With transition-state theory on HSE06-D3(BJ)//r²SCAN+rVV10, we obtain for the reaction SiH4(g) + H* → SiH3* + H2(g) (exchange with a surface group; the molecule's Si atom gives one of its own H atoms to the leaving group, and takes the surface's) at a surface Si atom at a step's edge on H-terminated Si(001)-(2×1) with nonrebonded SB steps (4.73 nm² cell) (remark: not checked against measurements; a lower path may exist) a log10 of the rate in s⁻¹ per unoccupied site for gas-phase reactant at 1 Torr crossing the barrier at 400 °C of -10.2, a log10 of the rate in s⁻¹ per unoccupied site for gas-phase reactant at 1 Torr crossing the barrier at 600 °C of -6.5, a log10 of the rate in s⁻¹ per unoccupied site for gas-phase reactant at 1 Torr crossing the barrier at 800 °C of -4.1, a log10 of the rate in s⁻¹ per unoccupied site for gas-phase reactant at 1 Torr crossing the barrier at 1000 °C of -2.5, a common logarithm of the rate constant in s⁻¹ for the adsorbed reactant to cross the barrier at 400 °C of -3.6 and a common logarithm of the rate constant in s⁻¹ for the adsorbed reactant to cross the barrier at 600 °C of 0.4. With transition-state theory on rev-vdW-DF2//r²SCAN+rVV10, we obtain for the reaction O-BCl2* + H2O → O-BCl(OH)* + HCl (co-reactant's ligand exchange; following O-H* + BCl3 → O-BCl2* + HCl; the grafted B is bonded to one O of the surface) on α-cristobalite SiO2(101) with 4.9 single silanols per nm² (1.63 nm² cell) (remark: r2SCAN+rVV10 missed its lab check on barriers) a log10 of the rate in s⁻¹ per unoccupied site for gas-phase reactant at 1 Torr crossing the barrier at 300 °C of 4.8, a log10 of the rate in s⁻¹ per unoccupied site for gas-phase reactant at 1 Torr crossing the barrier at 400 °C of 4.2, a common logarithm of the rate constant in s⁻¹ for the adsorbed reactant to cross the barrier at 100 °C of 8.6, a common logarithm of the rate constant in s⁻¹ for the adsorbed reactant to cross the barrier at 200 °C of 9.4, a common logarithm of the rate constant in s⁻¹ for the adsorbed reactant to cross the barrier at 300 °C of 9.9 and a common logarithm of the rate constant in s⁻¹ for the adsorbed reactant to cross the barrier at 400 °C of 10.2.